Calculated properties

At the r2SCAN+rVV10 level, wurtzite-type Zn₀.₆₇Mg₀.₃₃O containing Ce at 4.17% of cation sites and charge-balancing cation vacancies at 4.17% of cation sites (zero external stress, random alloy modelled by one Zn₂₈Mg₁₆Ce₂O₄₈ SQS) (remark: not checked against measurements) shows an electromechanical coupling kt² of 12.5 %.